Calculated properties

trigonal Mg3Cd3SeTe5 (P3m1) by DFT-PBEsol → elastic constant C13 28.41 GPa, elastic constant C33 64.88 GPa, elastic constant C44 10.67 GPa, Hill-averaged Poisson ratio 0.360, v_L (polycrystal) 3.450 km s⁻¹, transverse sound velocity v_t of the polycrystalline aggregate 1.615 km s⁻¹
SnSi2C3 (P3m1) by DFT-PBE → elastic constant C13 44.56 GPa, elastic constant C33 408.9 GPa, elastic constant C44 91.44 GPa
trigonal ScGa2AlN4 (P3m1) by DFT-PBE → elastic constant C13 96.01 GPa, elastic constant C33 290.3 GPa, elastic constant C44 52.68 GPa
hexagonal WRh (P-6m2) by DFT-PBEsol → elastic constant C13 195.5 GPa, elastic constant C44 144.1 GPa, Hill-averaged Poisson ratio 0.331, v_L (polycrystal) 5.356 km s⁻¹, transverse sound velocity v_t of the polycrystalline aggregate 2.689 km s⁻¹, elastic-constant Debye temperature T_D 368.0 K
Nb2AsP (P-6m2) by DFT-PBEsol → elastic constant C13 150.7 GPa, elastic constant C33 386.3 GPa, elastic constant C44 191.3 GPa, direction-averaged Drude plasma frequency 2.063 eV, Drude ħω_p (ab-plane component) 1.695 eV, bare c-axis plasma frequency ω_p,c 2.651 eV
CdI2-type hafnium(IV) telluride by rev-vdW-DF2 → elastic constant C13 11.77 GPa, elastic constant C33 40.81 GPa, elastic constant C44 17.28 GPa, Hill-averaged Poisson ratio 0.194
SbVS4 (P-6m2), on the lattice of SbNbS4 by rVV10 → elastic constant C13 16.10 GPa, elastic constant C33 29.77 GPa, elastic constant C44 2.73 GPa, maximum spin magnetic moment on a single atom 0.982 Bohr magnetons
trigonal GaAlBP3 (P3m1) by DFT-PBEsol → elastic constant C13 52.11 GPa, elastic constant C33 241.9 GPa, elastic constant C44 51.93 GPa
tetragonal LiInTe2 (lithium indium ditelluride) (P-4m2) by DFT-PBE → elastic constant C13 18.88 GPa, elastic constant C33 31.53 GPa, elastic constant C44 12.63 GPa
trigonal NbTaN2 (P-3m1) by DFT-PBE → elastic constant C13 143.5 GPa, elastic constant C33 776.6 GPa, elastic constant C44 257.7 GPa, Hill-averaged Poisson ratio 0.245, v_L (polycrystal) 7.064 km s⁻¹, transverse sound velocity v_t of the polycrystalline aggregate 4.106 km s⁻¹
TiNbC2 (P4/mmm) by DFT-PBE → elastic constant C13 107.1 GPa, elastic constant C33 632.6 GPa, elastic constant C44 185.2 GPa, direction-averaged Drude plasma frequency 5.848 eV, Drude ħω_p (ab-plane component) 5.787 eV, bare c-axis plasma frequency ω_p,c 5.968 eV
rhombohedral MgCdSn2O6 (R3) by DFT-PBE → elastic constant C13 73.37 GPa, elastic constant C33 178.7 GPa, elastic constant C44 43.08 GPa, Hill-averaged Poisson ratio 0.313, v_L (polycrystal) 5.781 km s⁻¹, transverse sound velocity v_t of the polycrystalline aggregate 3.017 km s⁻¹